Computed values

At the r2SCAN meta-GGA level, Au$_2$InSn$_3$ (space group P$\bar{4}$m2) shows a volume per atom of 24.8 A^3/atom.